Computed values

formula	space group	case	functional	remark	result	experimental value
zinc-blende BeSe	F-43m	-	SCAN	-	atomic volume 17.1 A^3/atom	-
orthorhombic GaMn2Pt	Pmmm	ε_[010] = +1%, uniaxial	MACE-MPA-0 (machine-learned potential)	-	elastic strain energy 0.474 meV atom⁻¹; axial stress under uniaxial loading (tensile positive) 1.120 GPa	-
V3ZnO6	Cmmm	-	PBE+U	-	atomic volume 11.2 A^3/atom	-
NbAl5	P6322	-	WC	doubtful	density of states within about 0.4 eV of the Fermi energy 0.501 states/eV per atom	-
orthorhombic CoGe2LuO7	Cmme	-	r²SCAN	-	magnetic moment per atom 0.00 μB per atom	-
orthorhombic CuInO	Cmme	-	DFT-LDA	-	heat of formation -0.60 eV atom⁻¹	-
cubic Cl6Cs2Ge	Fm-3m	under biaxial strain of -2.25% in the (001) plane, other dimensions fixed	GGA-PBEsol	-	elastic strain energy 3.263 meV atom⁻¹; half-trace of the in-plane stress tensor (compression negative) -0.701 GPa	-
B1 GdN	-	-	r2SCAN+D3(BJ)	-	magnetic moment per atom 3.50 μB per atom	saturation moment per atom = 3.3 μB (0 K)
C5Si3	-	2D slab, -0.8% in-plane biaxial strain	r²SCAN	-	elastic strain energy 2.934 meV atom⁻¹; mean normal membrane stress (tension positive) -2.512 N/m	-
ordered Sn0.5Ge0.5Se	-	2D slab	HSE06@PBE	-	ionization potential 5.02 eV	-
cubic O6Pb2SnTi	Fm-3m	ε_[110] = -1%, uniaxial	GGA-PBE	-	elastic strain energy 0.573 meV atom⁻¹; axial stress under uniaxial loading (tensile positive) -1.494 GPa	-
rhombohedral AgCrSSe	R3m	ε_[0001] = +1.5%, uniaxial	DFT-LDA	-	magnetic moment per atom 0.75 μB per atom	-